The (001) surface of KAsF6 (space group C2/m) (8.4 Å film) was studied in DFT-r2SCAN, where its surface energy equals 0.06 J/m2.
The (001) facet of Al5Se8 (space group F-43m, no. 216) (5.2 Å film) was studied in HISS (remark: doubtful: it includes the strain energy of another functional's geometry), where its surface energy equals 0.09 J/m2.
The (010) surface of Bi3AsSe3 (space group P21/m) (4.2 Å film) was studied in DFT (LDA) (remark: doubtful: it includes the strain energy of another functional's geometry), where its surface energy equals 0.44 J/m2.
Within HISS, the (100) surface of Pd5Sn (space group Cmmm) (8.0 Å film) (remark: doubtful: it includes the strain energy of another functional's geometry) is found to have a surface energy of 1.36 J/m2.
The (10-10) surface of Mg5Y (space group R32) (6.4 Å film) was studied in DFT-HSE06 (remark: doubtful: it includes the strain energy of another functional's geometry), where its surface energy equals 0.67 J/m2.
Within r2SCAN+D3(BJ), the (010) facet of orthorhombic SnTi3 (10.4 Å film) is found to have a surface energy of 2.06 J/m2.
The (010) facet of CdHg4SSe4 (space group Imm2, no. 44) (4.3 Å film) was studied in DFT-HSE06 (remark: doubtful: it includes the strain energy of another functional's geometry), where its surface energy equals 0.14 J/m2.
The (11-20) facet of Fe5Mn3 (space group R-3m, no. 166) (6.1 Å film) was studied in DFT-PBEsol (remark: doubtful), where its surface energy equals 3.25 J/m2.
Within r2SCAN+SOC, the (001) facet of IrPt (space group I41/amd, no. 141) (15.5 Å film) (remark: doubtful: it includes the strain energy of another functional's geometry) is found to have a surface energy of 2.50 J/m2.
The (100) facet of BiLiSr (space group Pnma, no. 62) (16.2 Å film) was studied in DFT (LDA) (remark: doubtful: it includes the strain energy of another functional's geometry), where its surface energy equals 0.91 J/m2.
Within r2SCAN+rVV10, the (110) facet of Au4LaY (space group P4/mmm, no. 123) (10.6 Å film) is found to have a surface energy of 1.01 J/m2.
Within DFT (LDA), the (0001) facet of CrRu3 (space group P63/mmc, no. 194) (6.3 Å film) (remark: doubtful: it includes the strain energy of another functional's geometry) is found to have a surface energy of 3.05 J/m2.
Within MACE-MPA-0 (machine-learned potential), the (101) surface of AuAg4 (space group I4/mmm) (8.5 Å film) is found to have a surface energy of 0.83 J/m2.
Within DFT-r2SCAN, the (0001) facet of CoFe4Ga2 (space group R-3m, no. 166) (5.8 Å film) is found to have a surface energy of 2.04 J/m2.
The (11-20) facet of 3R-copper aluminum oxide (5.7 Å film) was studied in DFT-PBEsol, where its surface energy equals 1.40 J/m2.
The (001) facet of S3SnSr2 (space group C2/c, no. 15) (15.9 Å film) was studied in DFT-r2SCAN, where its surface energy equals 0.44 J/m2.
The (10-10) facet of Al3RhSc3Si2 (space group P-62m, no. 189) (5.7 Å film) was studied in SevenNet-l3i5 (machine-learned potential), where its surface energy equals 1.45 J/m2.
Within SG4, the (100) surface of Au4Ag3Sn2 (space group C2/m) (13.1 Å film) (remark: doubtful: it includes the strain energy of another functional's geometry) is found to have a surface energy of 0.88 J/m2.
The (100) facet of Cu2La4O (space group I4/mmm, no. 139) (9.8 Å film) was studied in r2SCAN+rVV10, where its surface energy equals 1.02 J/m2.
The (11-20) facet of AsClCu2 (space group P3m1, no. 156) (5.0 Å film) was studied in PET-OMat-S (machine-learned potential), where its surface energy equals 0.16 J/m2.
Within DFT (LDA), the (100) surface of LiCaAs (space group P4/nmm) (10.5 Å film) (remark: doubtful: it includes the strain energy of another functional's geometry) is found to have a surface energy of 1.01 J/m2.
The (0001) facet of Se4V3 (space group P63/m, no. 176) (5.0 Å film) was studied in PET-OMat-S (machine-learned potential), where its surface energy equals 0.65 J/m2.
Within DFT-PBEsol, the (10-10) surface of CaMgPt2Al2 (space group P-3m1) (11.4 Å film) is found to have a surface energy of 1.75 J/m2.
Within DFT-HSE06, the (111) facet of Cu3Sn (space group Pm-3m, no. 221) (11.0 Å film) (remark: doubtful: it includes the strain energy of another functional's geometry) is found to have a surface energy of 0.76 J/m2.
The (010) facet of Ag2CdS3SeSi (space group Cm, no. 8) (11.7 Å film) was studied in HISS+SOC (remark: doubtful: it includes the strain energy of another functional's geometry), where its surface energy equals 0.42 J/m2.
The (001) facet of FeSi-type chromium monogermanide (9.4 Å film) was studied in DFT-r2SCAN (remark: doubtful: it includes the strain energy of another functional's geometry), where its surface energy equals 1.16 J/m2.
The (110) facet of BaCd (space group Pm-3m, no. 221) (8.8 Å film) was studied in DFT (LDA) (remark: doubtful: it includes the strain energy of another functional's geometry), where its surface energy equals 0.54 J/m2.
Within DFT-HSE06, the (101) facet of Co3Si (space group I4/mcm, no. 140) (4.0 Å film) (remark: doubtful: it includes the strain energy of another functional's geometry) is found to have a surface energy of 1.47 J/m2.
The (101) facet of Rh5Zn (space group P4/mmm, no. 123) (5.2 Å film) was studied in DFT-PBEsol, where its surface energy equals 2.57 J/m2.
The (001) surface of InHBr (space group C2/m) (4.5 Å film) was studied in DFT-HSE06 (remark: doubtful: it includes the strain energy of another functional's geometry), where its surface energy equals 0.04 J/m2.
The (001) surface of Au12Ge (space group Im-3) (11.5 Å film) was studied in HISS (remark: doubtful: it includes the strain energy of another functional's geometry), where its surface energy equals 0.93 J/m2.
Within r2SCAN+rVV10, the (11-20) facet of Hg4Se2Te3Zn (space group R3m, no. 160) (6.6 Å film) (remark: doubtful: it includes the strain energy of another functional's geometry) is found to have a surface energy of 0.26 J/m2.